Computed values

AgRh(CO3)2 (No. 176) was studied in r²SCAN+D4, where its formation energy per atom equals -1.12 eV per atom. Ag2Te3 (No. 15) was studied in r²SCAN+rVV10, where its magnetization M equals 0.00 Bohr magnetons per atom.